Calculated properties

The reaction Br* + H* → HBr(g) (recombinative desorption) at the two atoms of the upper terrace's last dimer (Ge-Br and Ge-H) on otherwise H-covered Si(001)-2×1 with rebonded SB steps (4.73 nm² cell) was studied in HSE06-D3(BJ)//r²SCAN+rVV10 with a ωB97M-V cluster correction (remark: r2SCAN+rVV10 missed its lab check on barriers; a lower path may exist; the saddle may be that of another motion), where its activation barrier equals 2.07 eV, its reverse barrier (from the adsorbed products) equals 0.02 eV and its overall barrier (largest rise from any state to a later one, desorption included) equals 2.43 eV.
Within r²SCAN+rVV10, the etch step *NH + HF(g) → F (on 1 Ti) + *NH-H (HF splitting its H-F bond; once the site has reacted with 1 HF) on TiN (100) surface, no adsorbates (1.16 nm² surface cell) (remark: not checked against measurements; a barrierless path may exist; a higher saddle may lie on the way) is found to have an activation barrier (from the adsorbed state) of 1.02 eV, a transition-state energy (relative to the separated reactants) of -0.21 eV and a reverse barrier of 0.39 eV.
Within RPBE//r²SCAN+rVV10, the reaction Si-H* + MgCp2 → Si-Mg(C5H5)* + CpH (ligand exchange on a hydrogen-ended surface) on Si(111), with one H on each top Si atom (1.15 nm² cell) (remark: not checked against measurements) is found to have an activation barrier (from the adsorbed state) of 1.84 eV, a transition-state energy (relative to the separated reactants) of 2.11 eV, a reverse barrier (from the adsorbed products) of 1.21 eV and an overall barrier (largest rise from any state to a later one, desorption included) of 2.11 eV.
Within optB88-vdW//r²SCAN+rVV10, the reaction aniline → NHPh* + H* (by N-H scission) on bare amorphous HfO2 (1.19 nm² cell) (remark: r2SCAN+rVV10 missed its lab check on barriers; one patch of a glass that a learned potential made) is found to have an activation barrier (from the adsorbed state) of 0.61 eV and a transition-state energy (relative to the separated reactants) of -1.47 eV.
The reaction RuO4 → RuO3* + O* (opening one of the surface's Si-O bonds) on dried amorphous SiO2, with strained, exposed Si and 1.4 free OH per nm² (1.45 nm² cell) was studied in HSE06-D3(BJ)//r²SCAN+rVV10 (remark: r2SCAN+rVV10 missed its lab check on barriers; a higher saddle may lie on the way; an unconfirmed saddle; one patch of a glass that a learned potential made; the slab has a lower form), where its activation barrier (from the adsorbed state) equals 0.49 eV and its transition-state energy (relative to the separated reactants) equals -0.24 eV.
The reaction Mo(CO)6 → Mo(CO)5* + CO* (dissociative adsorption) on adsorbate-free Pt(111) (1.07 nm² surface cell) was studied in RPBE//r²SCAN+rVV10 (remark: r2SCAN+rVV10 missed its lab check on barriers; its electronic state is in doubt), where its activation barrier (from the adsorbed state) equals 0.08 eV, its transition-state energy (relative to the separated reactants) equals -0.13 eV and its reverse barrier equals 0.85 eV.
The reaction O-H* + Si2H6 → O-SiH3* + SiH4 (first ligand exchange) on hydroxylated α-Al2O3(0001), with 15.3 bridging OH per nm² (1.37 nm² cell) was studied in RPBE//r²SCAN+rVV10 (remark: r2SCAN+rVV10 missed its lab check on barriers; a lower path may exist), where its activation barrier (from the adsorbed state) equals 1.92 eV, its transition-state energy (relative to the separated reactants) equals 2.16 eV, its reverse barrier (from the adsorbed products) equals 0.91 eV and its overall barrier (largest rise from any state to a later one, desorption included) equals 2.16 eV.
Within HSE06-D3(BJ)//r²SCAN+rVV10, the reaction AlCH3(g) + NH2* → NH(AlH(CH3))* (insertion in a surface bond) at a surface Ga atom on (0001) surface of GaN, hydrogen-terminated away from the reaction site (three out of four top-layer atoms carry H, as does an Ga next to the site, 1.05 nm² simulation cell) (remark: not checked against measurements; a higher saddle may lie on the way; the surface rearranged as it relaxed) is found to have an activation barrier (from the adsorbed state) of 2.16 eV, a transition-state energy (relative to the separated reactants) of -1.75 eV and a reverse barrier of 1.71 eV.
Within HSE06-D3(BJ)//r²SCAN+rVV10, the reaction MoOF3* + H2 → MoHF3(OH)* on β-Si3N4(0001) with 6.0 OH and 6.0 NH per nm², carrying the product of O-H* + MoOF4 → O-MoOF3* + HF (1.50 nm² supercell) (remark: not checked against measurements; the precursor's own reaction is doubtful; the slab has a lower form) is found to have an activation barrier (from the adsorbed state) of 2.37 eV, a transition-state energy (relative to the separated reactants) of 2.25 eV and a reaction energy (from the separated reactants to the adsorbed products, with the surface annealed) of 1.10 eV.
The reaction GaCl3(g) → GaCl2* + Cl* (dissociative adsorption; GaCl2 goes to the P atom and Cl to the In atom) at the two atoms of one dimer (bare In and bare P) on clean mixed-dimer InP(001)-(2×4) surface (2.77 nm² surface cell) was studied in rev-vdW-DF2//r²SCAN+rVV10 (remark: r2SCAN+rVV10 missed its lab check on barriers; the saddle may be that of another motion), where its activation barrier (from the adsorbed state) equals 0.34 eV, its transition-state energy (relative to the separated reactants) equals -1.49 eV, its reverse barrier equals 0.00 eV and its overall barrier (largest rise from any state to a later one) equals 0.34 eV.
The reaction SiH2I2 → SiHI2* + H* on clean copper (111) surface (0.88 nm² supercell) was studied in optB88-vdW//r²SCAN+rVV10 (remark: r2SCAN+rVV10 missed its lab check on barriers; the adsorbed molecule has a nearly broken bond), where its activation barrier (from the adsorbed state) equals 1.31 eV.
Within optB88-vdW//r²SCAN+rVV10, the reaction C4H12NOSi* + H2O → C4H13NOSi + OH* at a full inhibitor layer of bis(dimethylamino)dimethylsilane (bound by SiMe2(NMe2)2 + H* → SiC4H12N* + C2H7N; 2.0 per nm²) on OH-terminated amorphous TiO2 (4.1 OH nm⁻²) (1.46 nm² supercell) (remark: r2SCAN+rVV10 missed its lab check on layers' densities and losses; a higher saddle may lie on the way; one patch of a glass that a learned potential made) is found to have an activation barrier (from the adsorbed state) of 1.14 eV and a transition-state energy (relative to the separated reactants) of 0.47 eV.
The etch step *RhF3 + *F → RhF4(g) (the Rh is an adatom, and takes F from the terrace) on Rh(111) with 9.1 F/nm² on the terrace (0.99 nm² surface cell) was studied in r²SCAN+rVV10 (remark: not checked against measurements; r2SCAN+rVV10's magnetism here may be an artefact), where its activation barrier equals 0.10 eV.
Within rev-vdW-DF2//r²SCAN+rVV10, the ligand transfer F* + Si(CH3)4 → CH3* + SiF(CH3)3, which hands CH3 to the added Hf atom (originally bonded to 6 F) on (100) surface of HfF4 with one extra HfF4 unit (1.52 nm² surface cell) (remark: r2SCAN+rVV10 missed its lab check on barriers) is found to have an activation barrier (from the adsorbed state) of 1.46 eV, a transition-state energy (relative to the separated reactants) of 1.15 eV, a reverse barrier (from the adsorbed products) of 1.22 eV and an overall barrier (largest rise from any state to a later one, desorption included) of 1.46 eV.
The etch step (*Ge)2(*GeH)GeH + H2O(g) + H2O(g) → (*Ge)2GeH(OH) + *GeH2 + H2O(g) (H2O breaking the Ge-Ge dimer bond, with a second H2O as the proton's relay) on Ge(100)(2×1) with two H atoms per dimer (one on each Ge) (1.28 nm² surface cell) was studied in r²SCAN+rVV10 (remark: this method missed its lab check on barriers), where its activation barrier (from the adsorbed state) equals 1.14 eV, its transition-state energy (relative to the separated reactants) equals 0.54 eV, its reverse barrier (from the adsorbed products) equals 0.89 eV and its overall barrier (largest rise from any state to a later one, desorption included) equals 1.14 eV.
Within rev-vdW-DF2//r²SCAN+rVV10, the reaction PhCOOH → C7H5O2* + H* (by O-H scission; PhCOOH = benzoic acid) on clean ruthenium (0001) surface (1.01 nm² supercell) (remark: r2SCAN+rVV10 missed its lab check on barriers) is found to have an activation barrier (from the adsorbed state) of 0.46 eV and a transition-state energy (relative to the separated reactants) of -2.41 eV.